Simulation summary

bare TiSi₂ (001) substrate (C54 phase), surface Si atom (bonded to Si and 4 Ti, and to W of the adsorbate; 0.1 Å below the adsorbate-free surface's top heavy atom) beside reacted WCl5 (split into Cl4W (on Si and Ti) and Cl (on Ti)), coverage 0.64 per nm² by r2SCAN ΔSCF on r2SCAN+rVV10 geometries (remark: its lab check passed, but had no case like this; the thin slab distorts; the surface is metastable, as it has a lower form; other products may be lower) -> core-level Si 2p3/2 binding energy (from the Fermi level, calibrated to one measured line) 99.26 eV, core-level Si 2p3/2 binding-energy shift (relative to the substrate's own line) 0.29 eV, initial-state part of the Si 2p3/2 shift (relative to the substrate's own line) 0.26 eV, final-state (screening) part of the Si 2p3/2 shift (relative to the substrate's own line) 0.03 eV
Si(100)-(2×1), with one H on each dimer atom, surface Si atom (bonded to 3 Si, and to Zr of the adsorbate; 0.2 Å above the adsorbate-free surface's top heavy atom) beside the adsorbed product of the step Si-H* + ZrCp(NMe2)3 → Si-Zr(C5H5)(NMe2)2* + HNMe2, coverage 0.85 per nm² by HSE06 ΔSCF on r2SCAN+rVV10 geometries (remark: its lab check passed, but had no case like this; the product may have lower forms) -> core-level Si 2p3/2 binding energy (from the vacuum level of the adsorbate-free surface, calibrated to one measured line) 103.59 eV, core-level Si 2p3/2 binding-energy shift (relative to the substrate's own line) -0.32 eV